First-principles data

compound & space group & theory & average volume per atom [Å^3/atom] \\
\hline
orthorhombic InSbSe$_3$ & Cmc2$_1$, No. 36 & HSE06+D3 & 26.9 \\
orthorhombic AgAlCdHgS$_4$ & Ama2, No. 40 & HSE06 & 23.8 \\